Calculations on the point defect P_{O} in β-gallium sesquioxide (C2/m) (threefold (two tetrahedral Ga neighbors) O site, charge +1, P relaxed off the site, no free-carrier scattering, 1e20 defects/cm³, axes b < c < a) with PBEsol (partly with r2SCAN force constants) + T-matrix and Boltzmann transport (remark: the same calculation in r2SCAN missed its lab check on dopants that give free carriers; the defect's scattering is probably a little low) yield a κL along a at 300 K of 10.6 W m-1 K-1, a κph (∥ b, T = 300 K) of 16.3 W m-1 K-1 and a lattice contribution to the thermal conductivity normal to both the a and b axes at 300 K of 13.7 W m-1 K-1.
With PBEsol (partly with r2SCAN force constants) + T-matrix and Boltzmann transport, we obtain for the point defect As_{O} in wurtzite zinc monoxide (charge -1, no free-carrier scattering, 1e20 defects/cm³, averaged over directions) (remark: the same calculation in r2SCAN missed its lab check on dopants that give free carriers) a lattice thermal conductivity κL at 300 K in the mass-only approximation for defect scattering of 40.8 W m-1 K-1.
Calculations on the point defect Siᵢ in germanium-I (charge +2, no free-carrier scattering, 1e20 defects/cm³) with r2SCAN + T-matrix and Boltzmann transport (remark: this method missed its lab check on dopants that give free carriers) yield a lattice thermal conductivity at 300 K with a boundary scattering length of 20 nm of 6.41 W m-1 K-1, a lattice thermal conductivity at 300 K with a boundary scattering length of 100 nm of 12.2 W m-1 K-1 and a lattice thermal conductivity at 300 K with a boundary scattering length of 1000 nm of 21.9 W m-1 K-1.
With HSE06 (partly with r2SCAN force constants) + T-matrix and Boltzmann transport, we obtain for the point defect Zr_{Sn} in rutile tin(IV) oxide (P4₂/mnm) (neutral, 1e20 defects/cm³, averaged over directions) (remark: the same calculation in r2SCAN missed its lab check) a lattice thermal conductivity at 300 K with a boundary scattering length of 20 nm of 11.8 W m-1 K-1, a lattice thermal conductivity at 300 K with a boundary scattering length of 100 nm of 22.5 W m-1 K-1 and a lattice thermal conductivity at 300 K with a boundary scattering length of 1000 nm of 35.6 W m-1 K-1.
Calculations on the point defect Zn_{C} in 3C-carborundum (F4̄3m) (charge +1, 3 unpaired electrons, no free-carrier scattering) with r2SCAN + T-matrix and Boltzmann transport (remark: this method missed its lab check on dopants that give free carriers; the defect's scattering is probably a little low; leaves out scattering by the defect's spin or reorientation; may not be converged in the phonon mesh) yield a lattice thermal conductivity at 300 K for a defect concentration of 1 × 10¹⁷ cm⁻³ of 501 W m-1 K-1, a lattice thermal conductivity at 300 K for a defect concentration of 1 × 10¹⁸ cm⁻³ of 476 W m-1 K-1, a kL (300 K, defect conc. 1e19 cm⁻³) of 386 W m-1 K-1 and a lattice heat conductivity for 1 × 10²⁰ defects per cubic centimetre at 300 K of 213 W m-1 K-1.
With HSE06 (partly with r2SCAN force constants) + T-matrix and Boltzmann transport, we obtain for the point defect F_{As} in zinc-blende indium monoarsenide (F4̄3m) (neutral, F relaxed off the site, like an interstitial beside a vacancy, 1e20 defects/cm³) (remark: the same calculation in r2SCAN missed its lab check; rough, as a distortion around the defect is nearly unstable) a lattice thermal conductivity κL at 300 K in the mass-only approximation for defect scattering of 24.7 W m-1 K-1 and a lattice thermal conductivity κL at 300 K including only the force-constant perturbation of the defect of 9.58 W m-1 K-1.
Calculations on N on O's site in ZnInGaO4 (R3m) (ordered model, (3 Ga + 1 Zn)-coordinated O site, charge -1, no free-carrier scattering, 1e20 defects/cm³, averaged over directions) with r2SCAN + T-matrix and Boltzmann transport (remark: this method missed its lab check on dopants that give free carriers; the defect's scattering is probably a little low; the real, disordered material conducts heat much less well) yield a lattice thermal conductivity κL at 300 K including only the force-constant perturbation of the defect of 23.9 W m-1 K-1.
Calculations on the B vacancy in zinc-blende boron monophosphide (F4̄3m) (charge -3, no free-carrier scattering, 1e20 defects/cm³) with r2SCAN + T-matrix and Boltzmann transport (remark: this method missed its lab check on dopants that give free carriers; a lower structure may have been missed; this charge state may not be the stable one) yield a lattice thermal conductivity at 300 K with a boundary scattering length of 20 nm of 24.2 W m-1 K-1, a lattice thermal conductivity at 300 K with a boundary scattering length of 100 nm of 49.4 W m-1 K-1 and a lattice thermal conductivity at 300 K with a boundary scattering length of 1000 nm of 88.2 W m-1 K-1.
Calculations on Mn on C's site in C (Fd-3m) (charge +1, 2 unpaired electrons, no free-carrier scattering) with r2SCAN + T-matrix and Boltzmann transport (remark: this method missed its lab check on dopants that give free carriers; leaves out scattering by the defect's spin or reorientation; rough, as it's largely extrapolated to long waves) yield a κph (T = 300 K, n_def = 1 × 10²¹ cm⁻³) of 174 W m-1 K-1.
With r2SCAN + T-matrix and Boltzmann transport, we obtain for the point defect In_{Mg} in periclase (magnesium monoxide) (charge +1, no free-carrier scattering) (remark: this method missed its lab check on dopants that give free carriers; the defect's scattering is probably a little low) a lattice thermal conductivity at 300 K for a defect concentration of 1 × 10¹⁷ cm⁻³ of 53.7 W m-1 K-1, a lattice thermal conductivity at 300 K for a defect concentration of 1 × 10¹⁸ cm⁻³ of 53.5 W m-1 K-1, a kL (300 K, defect conc. 1e19 cm⁻³) of 51.2 W m-1 K-1, a lattice heat conductivity for 1 × 10²⁰ defects per cubic centimetre at 300 K of 40.5 W m-1 K-1 and a κph (T = 300 K, n_def = 1 × 10²¹ cm⁻³) of 19.1 W m-1 K-1.
Calculations on the point defect Zn_{Ga} in zinc-blende gallium(III) antimonide (F4̄3m) (charge -1, no free-carrier scattering, 1e20 defects/cm³) with r2SCAN + T-matrix and Boltzmann transport (remark: this method missed its lab check on dopants that give free carriers; the defect's scattering is probably a little low) yield a lattice thermal conductivity κL at 300 K including only the force-constant perturbation of the defect of 32.8 W m-1 K-1.
With r2SCAN + T-matrix and Boltzmann transport, we obtain for the point defect O_{P} in zinc-blende indium monophosphide (charge +1, no free-carrier scattering, 1e20 defects/cm³) (remark: this method missed its lab check on dopants that give free carriers; the defect's scattering is probably a little low; the change in the bonds probably reaches beyond the atoms calculated) a lattice thermal conductivity at 300 K with a boundary scattering length of 20 nm of 4.38 W m-1 K-1, a lattice thermal conductivity at 300 K with a boundary scattering length of 100 nm of 11.0 W m-1 K-1 and a lattice thermal conductivity at 300 K with a boundary scattering length of 1000 nm of 25.1 W m-1 K-1.
Calculations on the point defect C_{O} in corundum (aluminum(III) oxide) (charge -1, 1 unpaired electron, no free-carrier scattering, 1e20 defects/cm³, averaged over directions) with HSE06 (partly with r2SCAN force constants) + T-matrix and Boltzmann transport (remark: the same calculation in r2SCAN missed its lab check on dopants that give free carriers; leaves out scattering by the defect's spin or reorientation) yield a lattice thermal conductivity κL at 300 K in the mass-only approximation for defect scattering of 37.2 W m-1 K-1.
With r2SCAN + T-matrix and Boltzmann transport, we obtain for the point defect Ge_{Ga} in wurtzite gallium mononitride (P6₃mc) (charge +1, no free-carrier scattering, 1e20 defects/cm³, averaged over directions) (remark: this method missed its lab check on dopants that give free carriers) a lattice thermal conductivity κL at 300 K in the mass-only approximation for defect scattering of 240 W m-1 K-1.
With r2SCAN + T-matrix and Boltzmann transport, we obtain for C on B's site in BN (F-43m) (charge +1, no free-carrier scattering) (remark: this method missed its lab check on dopants that give free carriers; the defect's scattering is probably a little low) a lattice thermal conductivity at 300 K for a defect concentration of 1 × 10¹⁷ cm⁻³ of 814 W m-1 K-1, a lattice thermal conductivity at 300 K for a defect concentration of 1 × 10¹⁸ cm⁻³ of 814 W m-1 K-1, a kL (300 K, defect conc. 1e19 cm⁻³) of 809 W m-1 K-1, a lattice heat conductivity for 1 × 10²⁰ defects per cubic centimetre at 300 K of 767 W m-1 K-1 and a κph (T = 300 K, n_def = 1 × 10²¹ cm⁻³) of 567 W m-1 K-1.
Calculations on In on Si's site in beta-Si3N4 (P63/m) (charge -3, In relaxed off the site, like an interstitial beside a vacancy, no free-carrier scattering, 1e20 defects/cm³, averaged over directions) with r2SCAN + T-matrix and Boltzmann transport (remark: this method missed its lab check on dopants that give free carriers; the defect's scattering is probably a little low; this method makes the pure crystal's conductivity far too high) yield a lattice thermal conductivity at 300 K with a boundary scattering length of 20 nm of 15.2 W m-1 K-1, a lattice thermal conductivity at 300 K with a boundary scattering length of 100 nm of 25.9 W m-1 K-1 and a lattice thermal conductivity at 300 K with a boundary scattering length of 1000 nm of 38.4 W m-1 K-1.
Calculations on the point defect Cd_{Ga} in ZB gallium monoarsenide (charge -1, no free-carrier scattering, 1e20 defects/cm³) with r2SCAN + T-matrix and Boltzmann transport (remark: this method missed its lab check on dopants that give free carriers) yield a lattice thermal conductivity κL at 300 K in the mass-only approximation for defect scattering of 36.8 W m-1 K-1.
Calculations on B on N's site in wurtzite AlN (P63mc) (charge -2, no free-carrier scattering, 1e20 defects/cm³, averaged over directions) with PBEsol (partly with r2SCAN force constants) + T-matrix and Boltzmann transport (remark: the same calculation in r2SCAN missed its lab check on dopants that give free carriers; the defect's scattering is probably a little low; the change in the bonds probably reaches beyond the atoms calculated) yield a lattice thermal conductivity κL at 300 K including only the force-constant perturbation of the defect of 160 W m-1 K-1.
Calculations on Zr on Al's site in zinc-blende AlP (F-43m) (charge +1, no free-carrier scattering, 1e20 defects/cm³) with PBEsol (partly with r2SCAN force constants) + T-matrix and Boltzmann transport (remark: the same calculation in r2SCAN missed its lab check on dopants that give free carriers; from a small supercell, whose images affect the defect strongly) yield a lattice thermal conductivity κL at 300 K in the mass-only approximation for defect scattering of 45.2 W m-1 K-1.
With PBEsol (partly with r2SCAN force constants) + T-matrix and Boltzmann transport, we obtain for the point defect Se_{O} in bixbyite diindium trioxide (Ia3̄) (neutral, 1e20 defects/cm³) (remark: the same calculation in r2SCAN missed its lab check) a lattice thermal conductivity at 300 K with a boundary scattering length of 20 nm of 3.12 W m-1 K-1, a lattice thermal conductivity at 300 K with a boundary scattering length of 100 nm of 4.82 W m-1 K-1 and a lattice thermal conductivity at 300 K with a boundary scattering length of 1000 nm of 7.89 W m-1 K-1.
With PBEsol (partly with r2SCAN force constants) + T-matrix and Boltzmann transport, we obtain for the point defect Mg_{Si} in elemental silicon-I (charge -2, no free-carrier scattering, 1e20 defects/cm³) (remark: the same calculation in r2SCAN missed its lab check on dopants that give free carriers) a lattice thermal conductivity at 300 K with a boundary scattering length of 20 nm of 11.2 W m-1 K-1, a lattice thermal conductivity at 300 K with a boundary scattering length of 100 nm of 20.7 W m-1 K-1 and a lattice thermal conductivity at 300 K with a boundary scattering length of 1000 nm of 34.3 W m-1 K-1.
With r2SCAN + T-matrix and Boltzmann transport, we obtain for the point defect P_{As} in zinc-blende aluminium arsenide (F4̄3m) (neutral) (remark: this method missed its lab check) a lattice thermal conductivity at 300 K for a defect concentration of 1 × 10¹⁷ cm⁻³ of 100 W m-1 K-1, a lattice thermal conductivity at 300 K for a defect concentration of 1 × 10¹⁸ cm⁻³ of 99.6 W m-1 K-1, a kL (300 K, defect conc. 1e19 cm⁻³) of 92.5 W m-1 K-1, a lattice heat conductivity for 1 × 10²⁰ defects per cubic centimetre at 300 K of 64.0 W m-1 K-1 and a κph (T = 300 K, n_def = 1 × 10²¹ cm⁻³) of 28.2 W m-1 K-1.
Calculations on the point defect H_{O} in α-beryllium monoxide (charge +1, no free-carrier scattering, 1e20 defects/cm³) with r2SCAN + T-matrix and Boltzmann transport (remark: this method missed its lab check on dopants that give free carriers; the defect's scattering is probably a little low) yield a κL (⊥ c, 300 K) of 190 W m-1 K-1 and a κph(300 K) along c of 192 W m-1 K-1.
With PBEsol (partly with r2SCAN force constants) + T-matrix and Boltzmann transport, we obtain for interstitial N in zinc-blende GeSi (F-43m) (ordered model, charge -1, no free-carrier scattering, 1e20 defects/cm³) (remark: the same calculation in r2SCAN missed its lab check on dopants that give free carriers; from a small supercell, whose images affect the defect strongly; the real, disordered material conducts heat much less well) a lattice thermal conductivity at 300 K with a boundary scattering length of 20 nm of 6.95 W m-1 K-1, a lattice thermal conductivity at 300 K with a boundary scattering length of 100 nm of 13.3 W m-1 K-1 and a lattice thermal conductivity at 300 K with a boundary scattering length of 1000 nm of 21.7 W m-1 K-1.